Calculated properties

crystal  symmetry  case  theory  remark  result
Mg3Si6P8  P4332  H interstitial (H_{i}), at the chemical potential limit most favorable to the defect  r2SCAN with HSE06 band edges  -  defect formation energy at the valence band maximum (q = +1) -0.19 eV; defect formation energy at the valence band maximum (q = 0) 2.34 eV; defect formation energy at the valence band maximum (q = -1) 3.48 eV
ordered Cd0.8Zn0.2Se  R3m  Zn-on-Cd antisite (Zn_{Cd}), Wyckoff 3a (0, 0, 0.2), at the chemical potential limit that most favors the defect  r2SCAN+rVV10 with HSE06 band edges  -  defect formation energy at the valence band maximum (q = 0) -0.02 eV
spinel ZnGa2O4  Fd-3m  Cl on O's site, in the growth that favours it most  r2SCAN with HSE06 band edges  -  defect formation energy at the valence band maximum (q = +1) -1.43 eV; defect formation energy at the valence band maximum (q = 0) 2.94 eV
lutetium tantalum oxide LuTaO4  I41/a  Ta-on-Lu antisite (Ta_{Lu}), at the chemical potential limit most favorable to the defect  r2SCAN with HSE06 band edges  further charges may be stable  defect formation energy at the valence band maximum (q = +2) -7.39 eV; defect formation energy at the valence band maximum (q = +1) -2.96 eV; defect formation energy at the valence band maximum (q = 0) 2.09 eV